Calculated properties

| Crystal | Space group | Theory | Magnetization M [Bohr magnetons per atom] |
|---|---|---|---|
| ZrTi3O8 | P2 | HSE | 0.0 |
| BiTaS2 | P63/mmc | r²SCAN+rVV10 | 0.0 |
| TiWB2 | Amm2 | r²SCAN | 0.0 |
| tetragonal scheelite BiVO4 | - | r²SCAN+U | 0.0 |
| Sc2O | P-3m1 | GGA-PBEsol | 0.0 |
| RaBaCe2As4 | Imma | r²SCAN+rVV10 | 0.0 |
| Hg2Se | Cmcm | r²SCAN+D4 | 0.0 |
| SrBi4Si3O13 | P63 | r²SCAN | 0.0 |
| Th3PaC4 | Cmmm | r²SCAN | 0.0 |
| TiVCo2Sb2 | I-42d | r²SCAN | 0.2 |
| Cs5As6F | P-6m2 | r²SCAN+rVV10 | 0.0 |
| PO2 | R3m | r²SCAN | 0.0 |